Simulation summary

formula & space group & theory & result \\
\hline
SrNb$_2$V$_2$O$_{11}$ & No. 8 & crystal optics for second-harmonic generation (r2SCAN's bands, shifted to HSE06's gap) & minimum phase-matchable second-harmonic wavelength λ$_{SH}$ 373 nm; birefringence at 1064 nm 0.156; birefringent walk-off at the best phase-matching orientation for a 1064 nm pump 2.9 degrees \\
KH2PO3S & Cm & crystal optics for second-harmonic generation (r2SCAN's bands, shifted to HSE06's gap) & minimum phase-matchable second-harmonic wavelength λ$_{SH}$ 258 nm; birefringence at 1064 nm 0.080 \\